Calculated properties

When the reaction Si-O + HCl → Si-Cl + H-O of one molecule with one Si-O bond in non-crystalline Zn₂SiO₄ (1.63 Å Si–O bond, the one site taken for a low TS, attacked Si neighbours 4 O, leaving O neighbours 1 Si and 2 Zn, 98° and 110° to the bond, FS) is calculated with r2SCAN+rVV10 (remark: a learned potential made the glass; other bonds change too; the molecule splits at another bond first), the distance of the departing oxygen atom from the attacked silicon atom is 2.73 angstrom, the separation between the Si under attack and the incoming molecule's Cl is 2.14 angstrom, the separation of the migrating hydrogen from the molecule-derived chlorine is 3.70 angstrom and the d(O_leaving–H_transferred) is 0.97 angstrom.
When the reaction Si-O + HCl → Si-Cl + H-O of one molecule with one Si-O bond in x = 1.5 composition of a-SiOₓ modeled by Si₄₄O₆₆ (at one 1.66 Å bond picked for a low transition state, with the attacked Si bonded to 3 O and 1 Si, and the leaving O to 2 Si at an angle of 121° to the bond, at the transition state) is calculated with r2SCAN+rVV10 (remark: the glass is a bond-switching model; a higher saddle may lie on the way), the distance of the departing oxygen atom from the attacked silicon atom is 2.75 angstrom, the separation between the Si under attack and the incoming molecule's Cl is 2.13 angstrom, the separation of the migrating hydrogen from the molecule-derived chlorine is 2.48 angstrom and the d(O_leaving–H_transferred) is 0.97 angstrom.